First-principles data

Cu1 Ru1 Zn2 (Pm3̄m) was studied in PBEsol, where its net magnetic moment μ equals 0.04 μB per atom.
Within MS0, La2 Mn4 Sn4 Y1 (Immm) (remark: not the ground state) is found to have a net magnetic moment μ of 1.44 μB per atom.